First-principles data

α-cristobalite SiO2(101) at a coverage of 4.9 NH2 nm⁻², band of the antisymmetric N-H stretch of weakly hydrogen-bonded NH2 bonded to Si (2 modes per cell) at the reacting site after the step N-H* + HfCl4 → N-HfCl3* + HCl, cell covering 1.6 square nanometres by HSE06-D3(BJ) (remark: not checked against measurements; one of several forms of this termination; the product may have lower forms) → IR intensity per cell with the field normal to the surface 11 km/mol
(0001) surface of β-Si3N4 bearing 6.0 NH2 and 6.0 NH per square nanometer, band of the torsion of NH2 bonded to Hf (mixed with the wag of NH2 bonded to Hf; one mode per cell) at the reacting site before the step N-HfCl(NH2)2* + NH3 → N-Hf(NH2)3* + HCl (earlier: HfCl4 binds at N-H and loses Cl as HCl, then NH3 replaces the grafted group's Cl with NH2, releasing HCl (twice)), cell covering 1.5 square nanometres by r2SCAN+rVV10 (remark: not checked against measurements; less sure, as it couples to atoms that were held) → IR intensity per cell with the field normal to the surface 22 km/mol